Crystal & Symmetry & Theory & Atomic volume [Å^3/atom] \\
\hline
hexagonal LiCaGa & P-6m2, No. 187 & AM05 & 22.8 \\
monoclinic CsCu3S2 & C2/m, No. 12 & PET-OMat-S (machine-learned potential) & 19.8 \\